DFT results

Formula & Theory & Remark & 0 K thermochemical threshold energy [eV] \\
\hline
the gas-phase ion-pair formation e⁻ + WPhCl5 → WCl5⁻ + Ph⁺ + e⁻ & PBE0-D3(BJ)//ωB97X-D3(BJ) & not checked against measurements & 6.40 \\